amorphous HfO2 with 6.7 F per nm², surface Hf atom (bonded to 3 O and 3 F, and to Cl of the adsorbate; 2.7 Å below the adsorbate-free surface's top heavy atom) beside intact adsorbed TaCl5, coverage 0.84 per nm² by r2SCAN ΔSCF on r2SCAN+rVV10 geometries (remark: its lab check passed, but had no case like this; one small patch, and a learned potential made the glass; the surface is metastable, as it has a lower form; its calibration, in a metal, may not carry over; less sure for a transition metal in a compound) -> Hf 4f7/2 binding energy (referenced to the vacuum level of the adsorbate-free surface, calibrated to one measured line) 22.62 eV